r²SCAN run on CsI2 (C2/m), +4.5% shear strain between [010] and [100] finished: E(ε) − E(0) = 0.837 meV/atom, τ = 0.107 GPa
PET-MAD-S 1.6 (machine-learned potential) run on MgCN2 (P63/mmc), +1.5% shear strain between [1-100] and [11-20] finished: E(ε) − E(0) = 0.394 meV/atom, τ = 0.791 GPa
PBEsol run on O7 Si2 Sr1 Ti1 (Cmcm), +0.75% uniaxial deformation along [001] finished: E(ε) − E(0) = 0.530 meV/atom, σ (uniaxial, tension positive) = 1.824 GPa
PBEsol run on Mg2 Pb3 S5 (R-3m), uniaxial ε_[1-100] = +2%, ε⊥ = 0 finished: E(ε) − E(0) = 2.670 meV/atom, σ (uniaxial, tension positive) = 1.871 GPa
TM run on strontium peroxide (Cmcm), +1.5% uniaxial deformation along [001] (remark: doubtful: it relaxed to a cell whose proportions differ from the given one's by over 8%) finished: E(ε) − E(0) = 1.665 meV/atom, σ (uniaxial, tension positive) = 2.341 GPa
SCAN+rVV10 run on Al6 As2 P1 Sb3 (P3m1), +1.5% biaxial strain parallel to (0001), zero out-of-plane strain finished: E(ε) − E(0) = 5.522 meV/atom, avg. in-plane stress (+ = tension) = 2.287 GPa
MACE-MPA-0+D3(BJ) (machine-learned potential) run on Ga4 O7 Sr1 (C2/c), uniaxial ε_[001] = +1.6%, ε⊥ = 0 finished: E(ε) − E(0) = 1.752 meV/atom, σ (uniaxial, tension positive) = 2.399 GPa
PBEsol run on Ac1 Cs1 Se1 Te1 (R3m), uniaxial ε_[11-20] = +1%, ε⊥ = 0 finished: E(ε) − E(0) = 0.600 meV/atom, σ (uniaxial, tension positive) = 0.469 GPa